Ni on Ti's site in tetragonal BaTiO3 (P4mm) was studied in r2SCAN with HSE06 band edges (remark: the perfect host is probably unstable at 0 K; less sure for a partly filled d or f shell; the host's gap is unsure; this method missed its lab check), where its E(0/2−) - E_VBM equals 0.98 eV and its E_CBM - E(0/2−) equals 2.33 eV.
Within HSE06 on r2SCAN geometries, an O atom (bonded to 1 In, 1 Ga and 2 Zn at 1.87 to 2.36 Å) in amorphous In-Ga-Zn oxide (In:Ga:Zn = 1:3:6) (defect-free, quenched sample 3) (remark: such values missed their lab check; a learned potential made the glass) is found to have a ¹⁷O quadrupolar coupling constant C_Q of -3.30 MHz.
A Zn atom (bonded to 6 O at 2.05 to 2.40 Å) in amorphous multicomponent oxide with In, Ga and Zn cations in a mole ratio of 4:1:1 (undefected host, quenched structure no. 2) was studied in DFT (r2SCAN) (remark: such values missed their lab check; a learned potential made the glass), where its ⁶⁷Zn NMR quadrupolar coupling parameter C_Q equals 13.9 MHz and its electric field gradient asymmetry parameter equals 0.34.
Carbon incorporated on the oxygen sublattice next to silicon incorporated on the hafnium sublattice (CO–SiHf) in monoclinic HfO₂ (P2₁/c) (net charge +3, electron spin 1/2, host O site with 3 bonds to Hf averaging 2.08 Å, symmetry close to C1) was studied in DD-PBE0 on HSE06 geometries, where its net spin magnetization summed over all C sites equals 0.56 electrons, its net spin magnetization summed over all Hf sites equals 0.11 electrons, its net spin magnetization summed over all O sites equals 0.30 electrons and its net spin magnetization summed over all Si sites equals 0.03 electrons.
Within DD-RSH-CAM, chromium incorporated on the molybdenum sublattice (CrMo) in 2H-MoSe₂ (P6₃/mmc) (remark: this method missed its lab check) is found to have a most positive thermodynamically stable charge state of 0.00 e and a lowest value of q among the stable charge states of -1 e.
A C atom (in C2H5; bonded to 3 H and C) of reacted ZnEt2 (split into C2H5Zn (on N and Si) and C2H5 (on Si)) on clean β-Si₃N₄(0001) surface (adsorbed at a surface density of 0.67 × 10¹⁴ per cm²) was studied in r2SCAN+rVV10 (remark: the surface is metastable, as it has a lower form; other products may be lower), where its r(C-H) equals 1.09 Å, its length of the C–C bond equals 1.53 Å and its vertical position with respect to the top non-H surface atom prior to adsorption equals 2.1 Å.
Within harmonic transition-state theory on RPBE//rev-vdW-DF2, the dissociation of SiH₃N(C(CH₃)(NCH(CH₃)₂))(CH(CH₃)₂)* into SiH₂N(C(CH₃)(NCH(CH₃)₂))(CH(CH₃)₂)* and H* on the Si-terminated CoSi₂(111) surface (remark: the reactant is unbound in this method, so this means little) is found to have a log₁₀ of the forward rate constant kf (s⁻¹) at 200 °C of 6.9, a log₁₀ of the forward rate constant kf (s⁻¹) at 300 °C of 7.7 and a log₁₀ of the forward rate constant kf (s⁻¹) at 400 °C of 8.4.
Within TASK on r2SCAN geometries, InGaZnO4 (R3m) with Al on 25% of the Ga sites (3.1×10²¹ cm⁻³) (crystal with Ga and Zn in separate layers, periodic array of neutral dopants, at the undoped r2SCAN lattice, no spin-orbit coupling) (remark: not checked against measurements) is found to have a ΔEV on doping (host-core aligned) of -0.013 eV, an unfolded spectral weight of the valence band maximum of 99 %, an aluminum character of the valence band edge of 0.1 %, a change in CBM energy due to doping, with the host atom cores as reference of 0.149 eV, an unfolded spectral weight of the conduction band minimum of 99 % and a fraction of the conduction band edge state on aluminum of 1.9 %.
Within hybrid DFT (HSE06), bromine incorporated on the tellurium sublattice (BrTe) in rhombohedral GeTe (remark: this method missed its lab check) is found to have a most positive thermodynamically stable charge state of 1 e and a lowest value of q among the stable charge states of 0.00 e.
An O vacancy (charge +1; the missing O was bonded to 2 Ga and 1 Zn; nearest metals Ga at 1.6 Å, Ga at 2.0 Å, Zn at 2.3 Å, Zn at 3.5 Å and Ga at 3.6 Å) in amorphous multicomponent oxide with In, Ga and Zn cations in a mole ratio of 1:1:2 was studied in HSE06 on r2SCAN geometries (remark: not checked against measurements; a learned potential made the glass; this form is never the stable one in HSE06), where its square root of the second central moment of the full EPR spectrum due to In, Ga and H hyperfine interactions equals 73.8 mT, its standard deviation of the complete electron paramagnetic resonance line shape from hyperfine coupling to all indium, gallium and hydrogen nuclei but the single largest contributor equals 9.8 mT and its participation ratio P of the spin distribution (~160-atom cell, whole cell = 1) equals 0.040.
the removal of one hydrogen atom from an isolated SbH₂I molecule to leave SbHI was studied in PBE0-D3(BJ)//ωB97X-D3(BJ) (remark: not checked against measurements), where its bond dissociation energy D_0 equals 2.57 eV.
Ba-substituted perovskite SrTiO₃ (1 Ba on Sr sites per 4 formula units) ((001) film at +1% biaxial strain, space group Pmm2) was studied in DFT-PBEsol (remark: not checked against measurements; for one orientation of the dopants; its symmetry isn't settled), where its lowest zone-centre optical mode frequency (20-atom cell, LO–TO splitting neglected) equals 12 cm⁻¹ and its maximum zone-center optical frequency ω_max for the 20-atom cell excluding LO-TO splitting equals 808 cm⁻¹.
Within harmonic transition-state theory on RPBE//rev-vdW-DF2, the dissociation of adsorbed SiH into adsorbed H and Si on Mo(111) is found to have a log₁₀ of the forward rate constant kf (s⁻¹) at 200 °C of 11.7, a log₁₀ of the forward rate constant kf (s⁻¹) at 300 °C of 12.0, a log₁₀ of the forward rate constant kf (s⁻¹) at 400 °C of 12.2 and a log10 of the backward rate constant in site⁻¹ s⁻¹ at 300 °C and unit coverages of 7.8.
A surface O atom (bonded to H and 3 Al; 0.1 Å below the adsorbate-free surface's top heavy atom) beside reacted HF (split into F (on Al) and H (on O)) on clean (0001) face of Al₂O₃ in the alpha phase (adsorbed at a surface density of 0.73 × 10¹⁴ per cm²) was studied in PBEsol ΔSCF on r2SCAN+rVV10 geometries (remark: its lab check passed, but had no case like this; other products may be lower), where its O 1s binding energy (referenced to the vacuum level of the adsorbate-free surface, calibrated to one measured line) equals 538.00 eV and its binding energy offset of the oxygen 1s photoemission peak from the substrate's own peak equals 2.53 eV.
Within transition-state theory on ωB97M-V//r2SCAN+rVV10, the reaction O-H* + AlHMe2 → O-AlMe2* + H2 (AlHMe2 = hydridodimethylaluminium) on methylated amorphous SiO₂ with 2.8 Si-CH₃/nm² and 1.4 OH/nm² (model of SiOCH) (at a gas pressure of 10 Pa, in a 1.45 nm² simulation cell) (remark: r2SCAN+rVV10 missed its lab check on sticking probabilities; one patch of a glass that a learned potential made; the slab may have a lower form) is found to have an Arrhenius activation energy Ea with the adsorbed state as initial state, T = 250 °C of 0.43 eV, a log10(k/s⁻¹) from the adsorbed state at 250 °C of 8.7, a log10 of the rate constant of the reverse reaction in s⁻¹ at 250 °C of -1.8 and a log10 of the reactive sticking probability at 250 °C of -0.1.
A C atom (bonded to 3 C and Ru; one of 3 alike) of intact adsorbed (2,4-dimethylpentadienyl)(ethylcyclopentadienyl)ruthenium on bare RuAl(110) (coverage 1.00 per nm²) was studied in r2SCAN ΔSCF on r2SCAN+rVV10 geometries (remark: its lab check passed, but had no case like this; partly dissociated, with a bond stretched by over 18%), where its C 1s core-electron binding energy (CEBE) from EF on a scale anchored to one measured line equals 284.34 eV.
Within CCSD(T)//ωB97X-D3(BJ), the gas-phase dissociation InCl2(NMe2) → InCl(NMe2) + Cl (remark: not checked against measurements) is found to have a bond dissociation energy D_0 of 3.75 eV.
Within r2SCAN+rVV10, a rearranged form of fluorinated wurtzite ZnO(10-10), with F, after replacing 4.5 O per nm² by 2 F each (1.34 nm² cell) (remark: a rebuilt layer, which a real surface needn't reach) is found to have a change in the vacuum level from the unmodified surface, with potentials aligned deep in the slab of -0.16 eV.
Within ωB97M-V//ωB97X-D3(BJ), electron-impact ion-pair formation from gas-phase WSCl giving WS⁺ and Cl⁻ (remark: not checked against measurements) is found to have a thermochemical threshold Eth(0 K) of 8.69 eV.
Within harmonic transition-state theory on rev-vdW-DF2, the elementary step Pt(CH₂)(CH₃)* → Pt(CH₃)* + CH₂* on Si-terminated PtSi(011) (b < a < c setting) (remark: this method missed its lab check on barriers) is found to have a log₁₀ of the forward rate constant kf (s⁻¹) at 200 °C of 8.4, a log₁₀ of the forward rate constant kf (s⁻¹) at 300 °C of 9.2, a log₁₀ of the forward rate constant kf (s⁻¹) at 400 °C of 9.7 and a log10 of the backward rate constant in site⁻¹ s⁻¹ at 300 °C and unit coverages of 9.3.
the gas-phase ion-pair formation e⁻ + SbHMe → SbH⁻ + CH3⁺ + e⁻ was studied in B2GP-PLYP-D3(BJ)//ωB97X-D3(BJ) (remark: not checked against measurements), where its thermochemical threshold Eth(0 K) equals 10.75 eV.
Within r2SCAN-D4//ωB97X-D3(BJ), the gas-phase dissociation BH3(NHMe2) → BH3 + HNMe2 (remark: not checked against measurements) is found to have a bond dissociation energy D_0 of 1.57 eV.
Within ωB97M-V//ωB97X-D3(BJ), gaseous RuCl(CO)3 (name: tricarbonylchlororuthenium) is found to have a ΔE_relax (cation, neutral geometry → cation geometry) of -1.13 eV and an energy of the relaxed anion relative to the anion at the neutral geometry of -0.20 eV.
the polar Pca2₁ phase of HfO₂ with 6.25 cat.% Gd and compensating vacancies on 1.56% of O sites (biaxially strained (+1%) (111) film, one Hf₃₀Gd₂O₆₃ special quasi-random supercell, monodomain state, direction 1 the long axis and direction 3 the polar axis, with P measured from fluorite) was studied in DFT (LDA) (remark: not checked against measurements), where its e33 equals -1.32 C m⁻², its e31 equals -1.28 C m⁻², its e32 equals -1.36 C m⁻², its e15 equals -0.15 C m⁻² and its e24 equals 0.70 C m⁻².